At the GGA-PBEsol level, In3Ni (space group #194) shows a density of states within about 0.2 eV of the Fermi level of 0.523 states/eV per atom and an energy relative to the Immm structure of 167.6 meV/atom.